Simulation summary

The (100) surface of YFeF6 in C2/m (10.5 Å film) was studied in DFT-HSE06, where its largest spin moment on one atom equals 4.353 μB.